First-principles data

Within hybrid DFT (HSE06), Na₂LiScCl₆ (space group No. 146) is found to have a theoretical widest gap near the Fermi level of 5.640 eV and a theoretical gap between filled and empty levels of 5.640 eV. Within hybrid DFT (HSE06), a S dopant on an O site (S(O)) (site 1 of 2) in Ba₃MoO₆ (space group No. 148) (substitution level 1/24) is found to have a theoretical widest gap near the Fermi level of 3.270 eV and a theoretical gap between filled and empty levels of 3.270 eV.